Al(111)/wz-Al$_{0.67}$Sc$_{0.33}$N(0001)/Al(111) heterostructure under short-circuit conditions, 8 cation planes thick, ordered alloy with zigzag chains of the rarer cation, fcc Al strained to fit the film, abrupt single-domain model, polarized from bottom to top, with one N vacancy in the layer of cation plane 5 from the bottom, one per 55 Å², neutral cell / PBEsol with a finer k-mesh on r2SCAN+rVV10 geometries (remark: not checked against measurements; an electrode reconstructed) / energy of vacancy formation (uncorrected, N$_{2}$ reservoir at 0 K): 4.51 eV
the gas-phase oxidative addition RhH(PF3)3 + SiH4 → RhH2(SiH3)(PF3)3 / transition-state theory with Eckart tunneling on ωB97M-V//ωB97X-D3(BJ) (remark: this method missed its lab check on rates; a far lower saddle may exist; overstated, as the saddle lies below the reactants; may be far slower at low pressure) / base-10 logarithm of the limiting high-pressure rate constant k$_{∞}$ in cm³ molecule⁻¹ s⁻¹ at 100 °C: -9.5 / base-10 logarithm of the limiting high-pressure rate constant k$_{∞}$ in cm³ molecule⁻¹ s⁻¹ at 200 °C: -9.9 / base-10 logarithm of the limiting high-pressure rate constant k$_{∞}$ in cm³ molecule⁻¹ s⁻¹ at 300 °C: -10.5 / base-10 logarithm of the limiting high-pressure rate constant k$_{∞}$ in cm³ molecule⁻¹ s⁻¹ at 400 °C: -10.9
reaction Rh(C2H4)2(Cp)* + H* → Rh(C2H4)2* + CpH* on Rh(100) / harmonic transition-state theory on RPBE//rev-vdW-DF2 (remark: an adsorbate's ring lies on the surface, and has nearly left its metal; the path may rise further; the barrier may be far too high, as the path may not begin at the reactant's lowest pose; only an estimate, as no saddle converged) / log10 of the forward rate coefficient in s⁻¹ per surface site at 200 °C, for unit coverages of the reactants: 2.5 / log10 of the forward rate coefficient in s⁻¹ per surface site at 300 °C, for unit coverages of the reactants: 4.3 / log10 of the forward rate coefficient in s⁻¹ per surface site at 400 °C, for unit coverages of the reactants: 5.5
orthorhombic Sb$_{2}$Se$_{3}$ (Pnma), potassium substitutional on antimony, Wyckoff position 4c, 6-fold coordinated by Se, mean distance 2.95 Å, elemental reservoirs / r2SCAN+rVV10 with HSE06 band edges (remark: not checked against measurements) / formation energy ΔE$_{f}$ with the Fermi level at the center of the bandgap: -1.58 eV / thermodynamically stable charge state at E$_{F}$ = E$_{VBM}$ + E$_{g}$/2: -2 e
rock salt-type AlN:Li,Hf (8.33% Li, 16.7% Hf, relative to all cations), fully relaxed, single Al$_{36}$Hf$_{8}$Li$_{4}$N$_{48}$ SQS / HSE06 on r2SCAN+rVV10 geometries (remark: not checked against measurements) / VBO vs. wurtzite phase, anion-site alignment: -0.33 eV / conduction band minimum relative to that of the wurtzite phase, anion-aligned: -0.32 eV
Th substituting for Ir at the Σ9 (221)[1-10] symmetric tilt grain boundary in fcc Ir, one Th atom per 0.45 nm² of boundary, pulled along its normal at 0 K with the lateral lattice held, 76-site bicrystal 5.4 Å across at its narrowest with boundaries 13 Å apart, strain counted from the clean bicrystal's length, tension positive / PBEsol / normal stress at 0% elongation: -8.4 GPa / normal stress at 3% elongation: 7.8 GPa / normal stress at 6% elongation: 18.6 GPa
α-Al$_{2}$O$_{3}$(0001) (hydroxylated, bridging OH: 15.3 nm⁻²), band of the O-H stretch of OH bonded to two Al (the higher in wavenumber of 2 such; 3 modes per cell) at the reacting site before the step Ru(dmbd)(CO)3 → Ru(dmbd)(CO)2* + CO (dmbd = 2,3-dimethylbutadiene), lateral cell size 1.4 nm² / r2SCAN+rVV10 / mean bond length ⟨r⟩ of the stretching bonds: 0.957 Å / Cartesian IFC between the bonded atoms in the bond direction: 51.1 eV/Å²
N diffusion along the coincidence interface of Mo(110) with TiN(001), matched at 12:10 surface cells, rotated by 26.2°, TiN strained by -1.9% and -4.1% / PBEsol (remark: the same calculation in r2SCAN missed its lab check; an idealized interface) / E(substitutional N) − E(most stable N state there): 1.39 eV / ΔE(N_i) relative to the most stable N state there: 0.00 eV
Mn occupying Ni sites at the coincidence-lattice interface of NiAl(110) against Si-terminated SiC(111) of the 3C polytype, one impurity atom per 1.16 nm², near-coincidence match of 10:14 surface cells, in-plane rotation 10.9°, misfit accommodated by straining SiC 1.4% and -0.6% / r2SCAN (remark: not checked against measurements; an idealized interface, with no sites tried inside the SiC) / impurity segregation energy at the most favourable site with respect to a substitutional lattice site in bulk NiAl (negative = exothermic): -1.02 eV
tetragonal rutile SnO$_{2}$, zinc substitutional on tin, charge +2, spin 2, about C2v symmetry, nucleus: Sn with 6 O at 2.04 to 2.07 Å, 4.71 Å from the atom with the most spin, mean of 2 alike / DD-PBE0 on HSE06 geometries (remark: a lower, rearranged state exists; the isotropic part lacks core polarization) / isotropic component of the tin-119 hyperfine tensor: 7.07 MHz / anisotropic part (A∥ − a)/2 of the ¹¹⁹Sn hyperfine interaction: 0.12 MHz
F-terminated β-Ga$_{2}$O$_{3}$(010) (11.6 F/nm²), ligand transfer F* + CH3COCl → Cl* + CH3COF, which hands Cl to a top Ga atom (originally bonded to 3 F and 2 O), lateral cell area of 1.37 nm² / rev-vdW-DF2//r2SCAN+rVV10 (remark: r2SCAN+rVV10 missed its lab check on barriers; a lower path may exist; a more strongly bound state lies off this path; the barrier may be largely the molecule's release from another site; the ligand ends on another atom; the saddle covers only part of the step; the surface is metastable, as it has a lower form) / overall barrier including desorption (largest rise from any state to a later one): 0.53 eV
hydrogen outdiffusion at the molybdenum (110) surface, H_sub → H_ads between lowest-energy sites, starting depth ≤ 2.15 Å, weakest-bound of 6 adatoms per cell (10.7 nm⁻²), the rest coadsorbed / rev-vdW-DF2 (remark: not checked against measurements; rough, as the saddle is mainly a motion of other atoms; the saddle leads to a state with another adatom moved) / change in the energy barrier on including zero-point energy: -0.06 eV
bare W(110) slab, N atom (in C8H24N4Ta; bonded to 2 C and Ta, and to W of the surface; one of 3 alike) of the adsorbed product of the step Ta(NMe2)5 → Ta(NMe2)4* + NMe2*, coverage = 0.88/nm2 / r2SCAN on r2SCAN+rVV10 geometries (remark: the product may have lower forms) / initial-state Bader charge of N (no core hole): -1.27 e / Bader charge on N in the core-hole state, including the charge of the hole: -1.21 e / number of electrons gained by the adsorbate on core-hole formation from Bader analysis, which overestimates the charge transfer: 0.72 / initial-state N 1s CLS range over like atoms (max − min): 0.09 eV
amorphous In-Zn oxide (In:Zn = 1:5), O atom (neighbours Zn at 1.96 Å (which has 4 O), Zn at 1.97 Å (4 O), Zn at 2.02 Å (5 O), In at 2.14 Å (6 O)), defect-free, quenched sample 5, 1 eV broadening, energy scale calibrated to ZnO's measured peak / LAK with a full core hole on r2SCAN geometries (remark: not checked against measurements; a learned potential made the glass) / absolute height of the 1st of 3 peaks in the oxygen K-edge absorption spectrum: 0.94 Mb / O K-edge absorption cross section at the 2nd of 3 peaks: 0.96 Mb / absolute height of the 3rd of 3 oxygen K-edge absorption peaks: 0.42 Mb
amorphous In-Ga oxide (In:Ga = 1:1), In atom (bonded to 5 O and 1 H; to 6 O without the defect; 2.01 Å from the defect) at an O vacancy holding one H (charge -1; as H on metal; the missing O was bonded to 2 In and 2 Ga; nearest metals Ga at 1.9 Å, In at 2.1 Å, In at 2.2 Å, Ga at 2.3 Å and Ga at 3.6 Å) / HSE06 on r2SCAN geometries (remark: such values missed their lab check, which had only other elements; a learned potential made the glass; metals trap two of the electrons, and in HSE06 such forms are almost never as stable as charge +1) / quadrupole coupling constant C_Q of ¹¹⁵In: -200 MHz
gaseous AlMe2(NC4H8), name: dimethyl(pyrrolidino)aluminium / B2GP-PLYP-D3(BJ)//ωB97X-D3(BJ) (remark: not checked against measurements; the ion is at best metastable) / adiabatic electron affinity E$_{ea}$: -0.23 eV / negative-ion vertical detachment energy: 0.46 eV
TiTaN$_{2}$ (titanium tantalum nitride) (I4$_{1}$/amd), manganese diffusing by the vacancy mechanism, atomically ordered alloy, impurity substituting for nitrogen and paired with a vacant nitrogen site / PBEsol on r2SCAN geometries (remark: not checked against measurements; a lower path may be missing; activation energies built on it missed their lab check) / migration barrier in all three dimensions: 2.12 eV / highest saddle-point energy for solute jumps, relative to the most stable solute–vacancy pair: 1.03 eV
OH-terminated amorphous InGaZnO$_{4}$ (6.9 OH nm⁻²), band of the bend of OH bonded to In and Zn (the lower in wavenumber of 2 such; one mode per cell) at the reacting site before the step O-H* + O-SiH2(NHtBu)* → (O)2SiH2* + tBuNH2 (earlier: SiH2(NHtBu)2 binds at O-H and loses NHtBu as tBuNH2), lateral cell size 1.2 nm² / PBEsol (remark: not checked against measurements; one small patch, and a learned potential made the glass; less sure, as it couples to atoms that were held; rough, from few k-points) / integrated IR absorption intensity per cell, summed over both in-plane polarisations: 110 km/mol
bixbyite In$_{2}$O$_{3}$, silver substitutional on indium, on In bonded to 6 O at 2.18 Å on average, magnetization 1 μB per cell at charge +1 and 0 μB per cell at charge 0, not the lowest-energy form at charge 0 / HSE06 + one-dimensional multiphonon theory (remark: a lower electronic state was found; the host also self-traps holes; from an extrapolated curve; such values missed their lab check badly, and real capture can be far faster) / direct NMP hole capture cross section, 300 K, charge state 0: 2.4e-15 cm² / direct NMP hole capture cross section, 150 K, charge state 0: 2.9e-15 cm² / direct NMP hole capture cross section, 450 K, charge state 0: 2.2e-15 cm² / direct multiphonon rate coefficient for hole capture at T = 300 K into the defect with initial charge q = 0: 1.3e-08 cm³/s / local Arrhenius activation energy of the cross-section for capturing a hole at charge 0, near 300 K: -0.01 eV
Zr interface diffusion at the Cu(111) ∥ TaN(0001) CSL interface (WC-type TaN, Ta termination), 4:3 coincidence cell, rotation angle 30°, TaN strained by -0.6% and -0.6% / RPBE (remark: the same calculation in r2SCAN missed its lab check; an idealized interface) / migration energy of the Zr–vacancy pair on Cu sites along [-101]: 0.65 eV / migration energy of the Zr–vacancy pair on Cu sites along [1-21]: 0.65 eV
gaseous IrOCl, name: chlorooxoiridium / G0W0@ωB97X-D3(BJ)//ωB97X-D3(BJ) (remark: not checked against measurements) / electron binding energy of occupied level 1, numbered downward from the highest with degenerate levels taken together: 9.9 eV / electron binding energy of occupied level 2, numbered downward from the highest with degenerate levels taken together: 10.7 eV / electron binding energy of occupied level 3, numbered downward from the highest with degenerate levels taken together: 13.1 eV / electron binding energy of occupied level 4, numbered downward from the highest with degenerate levels taken together: 13.7 eV / electron binding energy of occupied level 5, numbered downward from the highest with degenerate levels taken together: 15.3 eV / electron binding energy of occupied level 6, numbered downward from the highest with degenerate levels taken together: 16.8 eV
alpha-quartz SiO2 (P3221), Ge on Si's site next to interstitial Cu, charge 0, spin 1/2, about C1 symmetry, nucleus: O with 1 Si at 1.61 Å, 1 Cu at 1.93 Å and 1 Ge at 2.09 Å, 1.93 Å from the atom with the most spin / PBEsol on HSE06 geometries (remark: this charge is never the stable one) / ¹⁷O isotropic hyperfine coupling constant: -162 MHz / ¹⁷O anisotropic HFCC A$_{aniso}$ (A∥ = A$_{iso}$ + 2A_aniso): -29.8 MHz / C$_{Q}$(¹⁷O): -2.88 MHz / net spin within the atom's Voronoi cell: 0.187 electrons
C_i in a-HfO$_{2}$/a-SiO$_{2}$ between (001)-oriented TiN electrodes with an O excess of 1.7 nm⁻², in the electrode's outer plane at interface 1 (with the amorphous HfO2), 8.6×10¹³ per cm² / LAK (remark: one site in one model) / charge state of the C atom by Bader charge partitioning: -0.90 e
Mn substituting for Sc at the Σ3 (112)[1-10] symmetric tilt grain boundary in L12 Al3Sc, 0.61 solute atoms per nm² / r2SCAN + Landauer transport (remark: this method missed its lab check on pure metals' clean boundaries; what a magnetic solute adds depends strongly on the functional; may not be converged) / added area-specific resistance vs. the undoped boundary: 0.070 fΩ m² / RA product: 1.85 fΩ m² / mean electron reflection probability: 51.0 % / Landauer G/A: 0.2755 ×10¹⁵ S/m²